r²SCAN gives Ba4CoI2O12 (R-3m) an in-plane electron effective mass m*$_{ab}$ of 0.41 mₑ and an effective electron mass in the c direction of 1.1 mₑ. r2SCAN+U predicts that MnSiO3 (C2/c) has an electron effective mass in a direction tilted 7 degrees from the perpendicular to the ab plane of 0.45 mₑ, an electron m* (∥ b) of 0.47 mₑ and a conduction-band effective mass at 7° from the a axis of 0.50 mₑ.